Calculated properties

* orthorhombic TaAlGe [Fdd2]: DFT (r2SCAN) energy of formation -0.3 eV/atom
* LaCo4P12 [Im-3]: DFT (r2SCAN) energy of formation -0.6 eV/atom
* monoclinic K<sub>3</sub>Ba<sub>2</sub>PaS<sub>6</sub> [C2/m]: r2SCAN+rVV10 energy of formation -2.0 eV/atom
* Zr2N2Te [P-3m1]: DFT (r2SCAN) energy of formation -1.6 eV/atom